compound, symmetry, system, method, remark, result
BeCd2SeTe2, I-4m2, -, PBEsol, -, elastic Debye temperature 206.6 K
Ba2HfS2Se2, I4/mmm, -, BEEF-vdW, -, calculated band gap 0.8 eV
WCr3Al2C2, P3m1, -, r2SCAN, -, formation energy -0.1 eV/atom
TaRhNiZn, I-4m2, "Nb_Ta center, 1/8 substitution", PBEsol, "doubtful: the average over energy may be far from the value at the Fermi level itself, and can even change the other way", density of states within about 0.4 eV of the Fermi level 0.567 states/eV per atom